DFT results

compound, symmetry, system, theory, remark, result
CuAg, "P6/mmm, hexagonal", -, SOGGA, -, E_f 0.3 eV/atom
SrRhFeB2, "I-4m2, tetragonal", -, r2SCAN meta-GGA, "doubtful: a missing or small moment may come from starting with too little spin, or none", E_f -0.3 eV/atom
Bi2Sb4O8Se, "P-1, triclinic", -, DFT (PBEsol), -, cell volume per atom 18 Å^3/atom
Mg2Si2GeO8, "C2, monoclinic", -, r2SCAN meta-GGA, -, static relative permittivity 9
CsKBr2, "R-3m, rhombohedral", 3 GPa, DFT-LDA, -, cell volume per atom 34 Å^3/atom
BaAl2Zn2, "I4/mmm, tetragonal", -, DFT (PBEsol), without LO-TO splitting, top zone-centre optical mode 226 1/cm
BaAuSi2P3, P21/m, -, DFT (PBEsol), without LO-TO splitting, top zone-centre optical mode 494 1/cm
LuSc2AlO6, R3, -, r2SCAN meta-GGA, -, direction-averaged hole mass mh (harmonic mean) 2.017 m_e; maximum phonon frequency at Γ (simulation cell) 661.7 1/cm; mixing energy relative to LuSc3O6 and LuAl3O6 in the R3 structure 39.58 meV/atom
Sn2NiF6, "P-3, trigonal", -, BEEF-vdW, -, lowest zone-centre optic mode frequency (negative when imaginary) 71.25 1/cm
In3Al2N5, Imm2, -, r2SCAN meta-GGA, doubtful, static relative permittivity 11
Cd2OS, "P3m1, trigonal", 1.5 GPa, DFT (PBEsol), -, computed bandgap energy 0.0 eV
CaCoMnGe2, "I-4m2, tetragonal", +0.5% (001) biaxial strain, PET-OMat-S (machine-learned potential), -, cell volume per atom 17 Å^3/atom
Ba2HFI2, P-4m2, -, DD-r2SCANH, -, "computed direct gap Eg,dir 5.609 eV"
VB2 (vanadium diboride), "R-3m, rhombohedral", -, SevenNet-0 (machine-learned potential), without LO-TO splitting, top zone-centre optical mode 981 1/cm
Ga4AlN5, "I-4, tetragonal", -, DFT (PBEsol), -, C13 149.4 GPa; C33 273.9 GPa; C44 156.0 GPa; polycrystalline Poisson's ratio ν (Hill average) 0.262; HV (empirical estimate) 16.29 GPa; vL (polycrystal) 7.746 km s⁻¹
Ti3Cd, "P6_3/mmc, hexagonal", -, r2SCAN meta-GGA, doubtful, room-temperature resistivity 121 uOhm cm
W6RuCo, "Pm-3, cubic", -, PET-OMat-S (machine-learned potential), -, lowest zone-centre optic mode frequency (negative when imaginary) 85.05 1/cm
Cr2Ni, "Fd-3m, cubic", in the Cr2Ir lattice, AM05, -, net magnetization 0.0 Bohr magnetons per atom
YNi2In, R-3m, -, DFT (PBEsol), -, lowest zone-centre optic mode frequency (negative when imaginary) 97.66 1/cm
InGa2BN4, "Pm, monoclinic", -, r2SCAN meta-GGA, -, E_f -0.3 eV/atom
HfSnS2Te2, "P3m1, trigonal", -, r2SCAN+D3(BJ), without LO-TO splitting, top zone-centre optical mode 320 1/cm
1T-chromium diselenide, -, -, AM05+SOC, -, net magnetization 0.7 Bohr magnetons per atom
CsAg2TlCl4, P2/m, -, B3PW91, -, "computed direct gap Eg,dir 3.570 eV"
TiAu3, "P4/mmm, tetragonal", -, EAM (force field), -, C44 40.50 GPa; polycrystalline Poisson's ratio ν (Hill average) 0.415; vL (polycrystal) 3.392 km s⁻¹; polycrystalline shear wave velocity 1.295 km s⁻¹; Debye temperature ΘD from the average sound velocity 168.6 K